(10-10) wurtzite MgTe surface, 8.0 Å thick film by LDA => IP 6.12 eV
(11-20) trigonal ordered Sc0.5In0.5N surface [No. 156], 5.3 Å thick film by B3LYP+D3(BJ)-ATM => E_vac − E_CBM 2.96 eV
(110) tetragonal HfTaNbC3 surface [No. 107], 4.5 Å thick film by PBEsol => DOS within ~0.2 eV of E_F 0.384 states/eV per atom
(010) orthorhombic Nb2WVO8 surface [No. 35], 3.4 Å thick film by HSE03 (remark: not the ground state; doubtful: this k-mesh is coarse for a metal) => work function 4.66 eV